DFT results

r²SCAN+rVV10 predicts that Ba2RhZnN (space group P2_1/m) has a volume per atom of 25.8 Å3/atom.